DFT results

1. Ga3AlN2As2 [Cmm2]: PET-MAD-S 1.6 (machine-learned potential) E_form -0.34 eV per atom